formula & system & method & remark & transition-state destabilization relative to the clean surface, both energies referenced to the gas (positive = less stable) [eV] \\
\hline
step Mo(acac)3* → Mo(CH$_3$C(O)CC(CH$_3$)O)(acac)2* + H* on the (110) face of molybdenum precovered by 11.4 Si atoms per nm² & 1.75 nm² cell, acac: acetylacetonate & optB88-vdW//rev-vdW-DF2 & the same calculation in rev-vdW-DF2 missed its lab check on clean surfaces' barriers; the clean surface was searched harder than the layer; it binds differently on the clean surface & 4.88 \\
elementary step (CH3)2NNH2* → CH3N(CH2)NH2* + H* on NH-covered Ru(0001) with 9.8 preadsorbed NH per nm² & A = 1.02 nm² & rev-vdW-DF2 & this method missed its lab check on clean surfaces' barriers; the layer rearranges into a higher form than its reference, and a lower one may exist; it binds differently on the clean surface & 1.64 \\
the reaction Al(CH3)2Cl* → Al(CH3)2* + Cl* on Al-terminated Al3Ta(110) precovered with 5.7 I per nm² & 1.4 nm² cell & optB88-vdW//rev-vdW-DF2 & the same calculation in rev-vdW-DF2 missed its lab check on clean surfaces' barriers; the layer rearranges into a higher form than its reference, and a lower one may exist; the clean surface was searched harder than the layer; it binds differently on the clean surface; the clean surface's value is doubtful & 0.38 \\
reaction Ir(cod)(Cp)* → Ir(Cp)* + cod* on Ir(111) precovered with 5.6 NH per nm² & 1.61 nm² cell, cod: 1,5-cyclooctadiene & r2SCAN+rVV10//rev-vdW-DF2 & the same calculation in rev-vdW-DF2 missed its lab check on clean surfaces' barriers; the layer has a lower arrangement that the search missed; the search may have missed a lower arrangement of the layer; DFT didn't follow the whole path; it binds differently on the clean surface; the clean surface's value is doubtful & 0.90 \\